{"formula": "WSSe", "sg": "Pnnm", "xc": "TASK", "lowest photon energy hν with α ≥ 10 μm⁻¹ [eV]": 2.134, "589 nm reflectivity [%]": 37.48, "refractive index at 589 nm": 4.118, "optical extinction coefficient at a wavelength of 589 nm": 0.390, "refractive index at 193 nm": 2.525, "optical extinction coefficient at a wavelength of 193 nm": 2.170}
{"formula": "CsMnVCl6", "sg": "P312", "case": "neutral interstitial Cu (Cu(i)), 27-atom simulation cell, with respect to the elemental phases", "xc": "optPBE-vdW", "remark": "doubtful: it includes the strain energy of another functional's geometry", "defect formation energy [eV]": 0.5}
{"formula": "VNi14Ge", "sg": "P4/mmm", "case": "neutral O interstitial, 32-atom cell", "xc": "r2SCAN+rVV10", "DOS near E_F (about ±0.4 eV) [states/eV per atom]": 0.976, "spin polarisation near the Fermi level [%]": -58.17, "total magnetic moment per cell [Bohr magnetons]": 12.71, "maximum atom-resolved spin moment [Bohr magnetons]": 0.855}
{"formula": "IrSF", "sg": "P3m1", "xc": "EV93", "one-third of the trace of the high-frequency dielectric tensor": 8.880, "static refractive index n(0) averaged over directions": 2.980, "linear birefringence (e-ray index minus o-ray index)": -1.399}
{"formula": "In2Se", "sg": "P-3m1", "case": "(10-11) slab, 8.9 Å thin film", "xc": "LDA", "DOS near E_F (about ±0.2 eV) [states/eV per atom]": 0.368}
{"formula": "β1-Cu3Al", "sg": "No. 225", "case": "bismuth substituting for aluminum, substitution level 1/8", "xc": "LDA", "DOS near E_F (about ±0.4 eV) [states/eV per atom]": 0.275}
{"formula": "LiAuH2", "sg": "R-3m", "case": "(10-10) slab, 9.1 Å thin film", "xc": "HSE06", "E_surf [J m-2]": 0.5}
{"formula": "Hf4TaN4", "sg": "I4/m", "case": "(001) surface, 6.8 Å film", "xc": "r²SCAN", "E_surf [J m-2]": 1.8}
{"formula": "Rb2KAg3Sb2", "sg": "R-3m", "case": "neutral K on the Ag site (K(Ag)), 32-atom simulation cell, with respect to the elemental phases", "xc": "LDA", "defect formation energy [eV]": 0.3}
{"formula": "Hf2Ti7MnNb2N12", "sg": "Imma", "case": "widely separated impurity pair", "xc": "r2SCAN+rVV10", "DOS near E_F (about ±0.4 eV) [states/eV per atom]": 0.381, "spin polarisation near the Fermi level [%]": -1.63, "total magnetic moment per cell [Bohr magnetons]": 8.404, "maximum atom-resolved spin moment [Bohr magnetons]": 3.935}
{"formula": "CrAlSe3", "sg": "P21/m", "case": "nanosheet, 1-layer-thick film", "xc": "PBEsol+U+SOC", "EA [eV]": 4.9}
{"formula": "Zr2CuSi4", "sg": "Cmcm", "case": "(001) slab, 9.2 Å thin film", "xc": "EV93", "DOS near E_F (about ±0.2 eV) [states/eV per atom]": 0.464}